Calculated properties

BaAg₂Sb₂ (Cmme, no. 67), Ca-on-Ba substitution (Ca_Ba), 1 in 6 by r2SCAN => lattice constant a 6.764 Å, lattice constant b 6.745 Å, lattice constant c 11.85 Å, mean distance from the doped site to its 16 nearest neighbours 3.716 Å, change in volume per atom -1.087 %
KNaPdS₂ (Cmc2₁, no. 36), (010) surface plane, 5.5 Å film by r2SCAN => ionization potential 3.0 eV